crystal  case  method  remark  O 1s binding energy shift in the initial-state approximation, relative to the O mean in the pristine film [eV]  defect-induced initial-state shift in the O 1s binding energy of the same atom [eV]
amorphous oxide with a metal composition of In:Ga:Zn = 4:2:3  O atom (neighbours In at 2.10 Å (which has 5 O), In at 2.15 Å (5 O), In at 2.21 Å (5 O), In at 2.52 Å (6 O); 2.56 Å from the defect) at an O vacancy (charge 0; the missing O was bonded to 3 In; nearest metals In at 1.5 Å, In at 2.1 Å, In at 2.5 Å, Zn at 2.8 Å and Zn at 3.3 Å)  r2SCAN  not checked against measurements; a learned potential made the glass; with the core hole its sign may differ  -0.35  0.37
amorphous oxide with a metal composition of In:Ga:Zn = 2:1:1  O atom (neighbours Ga at 1.86 Å (which has 4 O), In at 2.18 Å (4 O), In at 2.19 Å (5 O), Zn at 2.22 Å (4 O); 2.68 Å from the defect) at an O vacancy holding one H (charge +1; as H on metal; the missing O was bonded to 2 Ga and 1 Zn; nearest metals Ga at 1.8 Å, Zn at 1.9 Å, Ga at 2.6 Å, Ga at 2.7 Å and Ga at 3.7 Å)  r2SCAN  not checked against measurements; a learned potential made the glass; without the cell's charged background, about 0.2 eV higher per unit of positive charge; with the core hole its sign may differ  0.78  0.52
InGaZnO4 in the amorphous state  O atom (of a hydroxyl; neighbours Ga at 1.92 Å (which has 5 O), Ga at 2.06 Å (5 O); H at 0.979 Å; 0.98 Å from the defect) at interstitial H (charge -1; as a hydroxyl; nearest metals Ga at 2.4 Å, Ga at 2.6 Å, Zn at 2.9 Å, In at 2.9 Å and Zn at 3.0 Å)  r2SCAN  not checked against measurements; a learned potential made the glass; it may ionize in a larger cell; metals trap two of the electrons, and in HSE06 such forms are almost never as stable as charge +1; includes a lasting rearrangement of the glass; without the cell's charged background, about 0.2 eV higher per unit of positive charge; with the core hole its sign may differ  1.08  0.66
amorphous oxide with a metal composition of In:Ga:Zn = 1:1:2  O atom (bonded to 2 In and 2 Zn; 3.82 Å from the defect) at interstitial H (charge -1; as a hydroxyl; nearest metals Zn at 2.5 Å, Zn at 2.5 Å, Zn at 2.6 Å, Ga at 2.7 Å and In at 2.8 Å)  r2SCAN  not checked against measurements; a learned potential made the glass; metals trap two of the electrons, and in HSE06 such forms are almost never as stable as charge +1; includes a lasting rearrangement of the glass; without the cell's charged background, about 0.2 eV higher per unit of positive charge; with the core hole its sign may differ  -0.03  0.29
amorphous oxide with a metal composition of In:Ga:Zn = 10:1:1  O atom (bonded to 2 In and 1 Zn; to 3 In without the defect; 3.55 Å from the defect) at interstitial H (charge -1; as a hydroxyl; nearest metals In at 2.4 Å, In at 2.5 Å, In at 2.6 Å, In at 2.7 Å and In at 2.9 Å)  r2SCAN  not checked against measurements; a learned potential made the glass; the structure isn't a minimum in HSE06; it may ionize in a larger cell; metals trap two of the electrons, and in HSE06 such forms are almost never as stable as charge +1; includes a lasting rearrangement of the glass; without the cell's charged background, about 0.2 eV higher per unit of positive charge; with the core hole its sign may differ  -0.07  0.30
amorphous In-Ga-Zn oxide (In:Ga:Zn = 2:1:2)  O atom (bonded to 1 In, 2 Ga and 1 Zn; 3.36 Å from the defect) at interstitial H (charge -1; as a hydroxyl; nearest metals Zn at 2.5 Å, In at 2.7 Å, Ga at 2.7 Å, Ga at 2.9 Å and Ga at 3.0 Å)  r2SCAN  not checked against measurements; a learned potential made the glass; it may ionize in a larger cell; metals trap two of the electrons, and in HSE06 such forms are almost never as stable as charge +1; includes a lasting rearrangement of the glass; without the cell's charged background, about 0.2 eV higher per unit of positive charge; with the core hole its sign may differ  0.28  -0.61
amorphous oxide with a metal composition of In:Ga:Zn = 5:1:3  O atom (bonded to 3 In and 1 Zn; 2.56 Å from the defect) at an O vacancy (charge +2; the missing O was bonded to 3 In and 1 Ga; nearest metals In at 2.3 Å, In at 2.3 Å, Ga at 2.5 Å, In at 2.6 Å and In at 3.4 Å)  r2SCAN  not checked against measurements; a learned potential made the glass; without the cell's charged background, about 0.2 eV higher per unit of positive charge; with the core hole its sign may differ  0.03  0.22
amorphous In-Ga-Zn oxide (In:Ga:Zn = 1:2:1)  O atom (bonded to 2 Ga and 1 Zn; 2.87 Å from the defect) at an O vacancy (charge 0; the missing O was bonded to 1 In and 2 Ga; nearest metals Ga at 1.4 Å, In at 1.7 Å, Ga at 2.9 Å, Zn at 3.3 Å and Ga at 3.4 Å)  r2SCAN  not checked against measurements; a learned potential made the glass; with the core hole its sign may differ  -0.28  -0.25